Computed values

rev-vdW-DF2 predicts that adsorbed SiI3 on Si/Ti-terminated Ti5Si3(0001) (remark: the program warned about an electronic state; some starts fell apart, so it may be short-lived) has a shortest bond from adsorbate I to surface Ti of 2.93 Å, a shortest bond from adsorbate Si to surface Ti of 2.60 Å and a I-Si bond length within the adsorbate of 2.59 Å.